DFT results

orthorhombic Rb5Au3O2 (100) [Pbam], 7.3 Å slab by DFT (r2SCAN) => ionisation energy 2.70 eV
orthorhombic Sr2CaIr (010) [Pnma], 4.8 Å slab by r²SCAN+SOC => surface energy γ 0.50 J m⁻²
rhombohedral BaSrPdAl [R3m], indium on the aluminum site (In_Al), 1 of 7 replaced by PET-OMat-S (machine-learned potential) => energy of substitution -0.12 eV
monoclinic Sn2S3Se [C2], tellurium on the sulfur site (Te_S) (site 2 of 2), 1 of 18 replaced by DFT (r2SCAN) => energy of substitution 0.52 eV